{"formula": "amorphous-phase InGaZnO₄", "case": "Zn atom (neighbours O at 1.98, 2.12, 2.14 and 2.20 Å; H at 1.64 Å; nearest metal Zn at 2.69 Å; 1.64 Å from the defect) at an O vacancy holding one H (charge -1; as H on metal; the missing O was bonded to 1 In, 1 Ga and 2 Zn; nearest metals Zn at 1.9 Å, Zn at 2.1 Å, In at 2.7 Å, Ga at 2.7 Å and Zn at 3.1 Å)", "xc": "r²SCAN", "remark": "not checked against measurements; a learned potential made the glass; metals trap two of the electrons, and in HSE06 such forms are almost never as stable as charge +1; without the cell's charged background, about 0.2 eV higher per unit of positive charge; with the core hole its sign may differ", "initial-state chemical shift of the Zn 1s binding energy from its mean in the defect-free film [eV]": 0.24, "initial-state Zn 1s core-level binding energy shift relative to the same atom in the defect-free structure [eV]": 0.16}